When Cd₅SSeTe₃ (space group No. 8) (+1.5% (001) biaxial strain) is calculated with GGA-PBEsol, the V/N is 31 Å³/atom.

We ran r²SCAN on InGe₂Te₃ (space group No. 71) and found that its longest Ge bond length in the first coordination shell is 3.053 Å.

When Al₅N₃PAs (space group No. 44) (-1% (010) biaxial strain) is calculated with PET-OMat-S (machine-learned potential), the V/N is 14 Å³/atom.

We ran r²SCAN on Ba₂FeF₆ (space group No. 139) and found that its density ρ is 5.385 g/cm^3, its mean nearest-neighbour (NN) spacing is 2.271 Å, its cell length a is 4.215 Å, its cell parameter along the c axis is 15.43 Å and its average distance from the Fe site to its 6 nearest neighbors is 2.049 Å.

When LiBeP (space group No. 194) is calculated with r²SCAN, the E_form is -0.7 eV atom⁻¹.

When cubic perovskite KYbF₃ (space group No. 221) is calculated with GGA-PBEsol, the threshold energy for strong absorption (10 per micrometer) is 7.599 eV, the reflectance at 589 nm is 3.894 %, the refractive index at a wavelength of 589 nm is 1.492, the Im(ñ) at 589 nm is 0.000, the refractive index at a wavelength of 193 nm is 1.659 and the Im(ñ) at 193 nm is 0.028.

We ran optB86b-vdW on Sr₂Mn₄PbSi₃ (space group No. 38) (remark: doubtful: it includes the strain energy of another functional's geometry) and found that its E_form is -0.2 eV atom⁻¹.

We ran LDA on CdPbHg₄Se₂Te₄ (space group No. 5) and found that its theoretical direct band gap is 1.195 eV.

We ran WC on AgAl3P2Se2 (space group P-4m2) and found that its electron effective mass m* is 0.39 mₑ.

When Ta₃Rh₅ (space group No. 65) (+2.4% (010) biaxial strain) is calculated with r²SCAN, the cell length a is 7.757 Å, the lattice constant b is 7.909 Å, the cell parameter along the c axis is 4.059 Å, the density ρ is 14.10 g/cm^3, the mean nearest-neighbour (NN) spacing is 2.704 Å and the shortest Ta nearest-neighbour distance is 2.660 Å.

When CsGaCl₃ (space group No. 225) is calculated with GGA-PBEsol (remark: without LO-TO splitting), the highest-frequency Γ mode without LO–TO splitting is 255 cm^-1.

We ran HSE06+D3(BJ) on C10H2F4O2S (space group P-1) (at 2 GPa) and found that its theoretical energy gap is 4.2 eV.

We ran r²SCAN on WB₄ (space group No. 71) and found that its longest B bond length in the first coordination shell is 1.940 Å.

When Ru₂CoAl₃ (space group No. 123) is calculated with PET-OMat-S (machine-learned potential), the V/N is 13 Å³/atom.

We ran LDA on InGaNAs (space group No. 25) and found that its density of states within about 0.4 eV of the Fermi energy is 0.151 states/eV per atom.

When Ga₅AlP₃As₃ (space group No. 156) is calculated with LDA (remark: doubtful: it includes the strain energy of another functional's geometry), the E_form is -0.4 eV atom⁻¹.

We ran LDA on L21 FeCo₂Ge and found that its V/N is 11 Å³/atom.

We ran rev-vdW-DF2 on NbCl₄ (space group No. 12) and found that its electron effective mass m* is 2.15 mₑ.

When Cu2Ge2SSe3 (space group Cmmm) is calculated with r²SCAN, the V/N is 18 Å³/atom.

We ran optB88-vdW on PbSrTi₂O₆ (space group No. 123) (remark: doubtful) and found that its hole eff. mass (directional harmonic avg.) is 1.491 mₑ.

We ran OFR2 on CrAl₂ (space group No. 191) and found that its density of states within about 0.2 eV of the Fermi energy is 0.662 states/eV per atom.

We ran r²SCAN on Zr₂RuPt₃Si₄ (space group No. 115) (at a pressure of 20 GPa) and found that its change in cell volume is -7.983 %.

We ran GGA-PBEsol on Mg2STe (space group I-42d) and found that its density ρ is 3.157 g/cm^3, its mean nearest-neighbour (NN) spacing is 2.543 Å, its cell length a is 6.057 Å, its cell parameter along the c axis is 11.94 Å and its average distance from the Mg site to its 4 nearest neighbors is 2.620 Å.

We ran GGA-PBEsol on CaSe2 (space group Pna21) and found that its E_form is -1.3 eV atom⁻¹.

We ran LAK on PdNiInSb (space group No. 99) and found that its theoretical energy gap is 0.0 eV.

When VNi₃Se₄ (space group No. 111) is calculated with SG4, the density of states within about 0.4 eV of the Fermi energy is 0.852 states/eV per atom and the energy relative to the P4̄3m ordering is 96.86 meV per atom.

We ran r²SCAN on V₄W (space group No. 87) and found that its density ρ is 9.344 g/cm^3, its mean nearest-neighbour (NN) spacing is 2.600 Å, its cell length a is 6.747 Å, its cell parameter along the c axis is 3.027 Å and its average distance from the V site to its 14 nearest neighbors is 2.788 Å.

When TaCr₄Al₃ (space group No. 123) is calculated with PET-OMat-S (machine-learned potential), the elastic stiffness coefficient c44 is 92.56 GPa, the polycrystalline Poisson's ratio ν (Hill average) is 0.261, the polycrystalline longitudinal sound velocity is 5.956 km/s, the transverse acoustic velocity vT in polycrystalline form is 3.388 km/s and the Debye temperature from elastic wave velocities is 462.1 K.

When PtTaSe₄ (space group No. 12) is calculated with r2SCAN+rVV10, the V/N is 23 Å³/atom.

We ran PET-OMAD-S (machine-learned potential) on SnSi₆C₃Ge₄ (space group No. 44) and found that its B0 is 109 GPa.

We ran SCAN+rVV10 on C₁₀H₂₄Cu₂N₄O₈ (space group No. 2) (at a pressure of 2 GPa) (remark: not the ground state; doubtful) and found that its electron effective mass m* is 4.76 mₑ.

We ran GGA-PBEsol on VCrCo6 (space group P-6m2) and found that its cell length a is 4.906 Å, its cell parameter along the c axis is 3.925 Å, its density ρ is 9.266 g/cm^3 and its mean nearest-neighbour (NN) spacing is 2.410 Å.